compound; space group; theory; m_e* at 10° from a [m₀]; electron effective mass at 19° from [110] [m₀]
triclinic C24H16Cl4Hg2N6; P-1, No. 2; r²SCAN+rVV10; 1.9; 11